NaRu$_{2}$O$_{4}$ in P$\bar{1}$; r2SCAN+rVV10; max. atomic moment 0.97 μB; saturation magnetization 0.00 T; ferromagnetic stabilization energy relative to the lowest competing magnetic order -3 meV per magnetic atom
RbLaTc$_{2}$O$_{6}$ in Fm$\bar{3}$m; r2SCAN; max. atomic moment 1.43 μB; saturation magnetization 0.00 T; ferromagnetic stabilization energy relative to the lowest competing magnetic order -426 meV per magnetic atom
K$_{3}$AlAs$_{2}$O$_{6}$ in P$\bar{3}$m1; r2SCAN; ΔH$_{f}$ -1.97 eV per atom
MgB$_{2}$O$_{4}$ (magnesium metaborate) in C2/c; HSE06; calculated energy band gap 7.05 eV
Ag$_{2}$Se (silver selenide) in Cmcm; AFQMC on cohesion (with the RPA's size correction); atomisation energy per atom calculated with AFQMC 2.81 eV per atom; fraction of the cohesive energy due to electron correlation 55 % [measured: Ag2Se (P212121): cohesive energy = 2.91 eV per atom (heats of formation)]
MnRuAl$_{2}$ in Fm$\bar{3}$m; r2SCAN; average volume per atom 13.6 Å³/atom
SrSb2O4 in C2; r2SCAN+rVV10; ΔH$_{f}$ -1.92 eV per atom
NaHS (sodium hydrosulfide) in P2$_{1}$/m; r2SCAN; average volume per atom 17.0 Å³/atom
MgZnBe$_{2}$Se$_{4}$ in I$\bar{4}$; r2SCANh; average volume per atom 20.6 Å³/atom
NaInSe2 in R-3m; r2SCAN+rVV10; crystallographic density D$_{x}$ 5.19 g/cm^3; signed distance to the hull of all other phases (positive above) -63 meV per atom; cohesive energy (E$_{coh}$) 3.31 eV per atom
LiAgIn$_{2}$Te$_{4}$ in P222$_{1}$; r2SCAN; ΔH$_{f}$ -0.58 eV per atom
MgAuPb in F$\bar{4}$3m; r2SCAN; ΔH$_{f}$ -0.35 eV per atom